Calculated properties

When AlCl* → Al* + Cl* on Al-terminated Al<sub>3</sub>Ti(110) is calculated with r2SCAN+rVV10//rev-vdW-DF2 (remark: the same calculation in rev-vdW-DF2 missed its lab check), the activation energy from the adsorbed reactant is 0.83 eV and the apparent activation barrier, referenced to the gas-phase reactant is -1.68 eV.